## AsBrMgSe2 (C2/m, #12)
M06-SX results
calculated energy gap: 2.1 eV

## BLiS2 (I-42d, #122)
DFT (LDA) results
cell volume per atom: 14 A^3/atom

## molybdenum nitride MoN (P63/mmc, #194), biaxially strained by -2.4% in the (11-20) plane
DFT (r2SCAN) results
lowest optical phonon frequency at Γ (imaginary shown as negative): 120.5 1/cm

## NPPt (P213, #198)
optB86b-vdW results
remark: doubtful: it includes the strain energy of another functional's geometry
formation energy referenced to the Pa-3 phases of PtN2 and PtP2: -122.3 meV atom⁻¹

## rock-salt ScSe (Fm-3m), +0.75% biaxial strain in the (110) plane
DFT (r2SCAN) results
mass density: 5.010 g/cm³
average nearest-neighbour interatomic distance: 2.733 Å
shortest Se nearest-neighbour distance: 2.733 Å
distance from Se to its farthest first-shell neighbor: 2.751 Å
lattice strain perpendicular to the (110) planes: -0.580 %

## MnCo3 (R-3m)
hybrid DFT (HSE06) results
formation energy: -0.2 eV per atom

## AuAlS2 (R-3m)
DFT (LDA) results
harmonic mean of the directional hole effective masses: 0.603 m0

## MgNOY (P4/mmm, #123)
SCAN results
cell volume per atom: 13 A^3/atom

## copper arsenide Cu3As (P6322, #182)
DFT (r2SCAN) results
lowest optical phonon frequency at Γ (imaginary shown as negative): -51.96 1/cm

## Sc2Ru3Al (Cmmm)
DFT-PBEsol results
lowest optical phonon frequency at Γ (imaginary shown as negative): 107.4 1/cm
total EPC strength λ: 0.443
electronic mean free path ℓ at 300 K: 6.590 nm

## copper zirconium arsenide Cu2ZrAs2 (P-3m1, #164)
HSE12s results
cell volume per atom: 17 A^3/atom

## CoAl5 (Pmmm)
hybrid DFT (HSE06) results
ΘD (elastic): 529.8 K

## lutetium copper oxide LuCuO2 (P63/mmc, #194)
PET-OMat-S+D3(BJ) (machine-learned potential) results
bulk modulus: 134 GPa

## beta-PbO2 (P42/mnm), +1.5% uniaxial strain along [100], other dimensions held
B3LYP results
E_strained − E_unstrained: 0.954 meV atom⁻¹
uniaxial stress σ (positive in tension): 2.073 GPa

## zinc titanium oxide Zn6TiO8 (Fm-3m, #225), ε_[111] = +1.5%, uniaxial
hybrid DFT (HSE06) results
calculated direct band gap: 3.256 eV

## Mg4ZnO5 (I4/mmm), -1.2% biaxial strain in the (001) plane
hybrid DFT (HSE06) results
calculated direct band gap: 5.583 eV